At the DFT-LDA level, vanadium-site W in rutile VO₂ (with 12.5% tungsten) shows a density of states within about 0.4 eV of the Fermi level of 0.671 states/eV per atom, a spin polarisation near the Fermi level of 1.39 %, a net spin moment of the cell of 0.470 μB and a largest spin moment on one atom of 0.099 μB.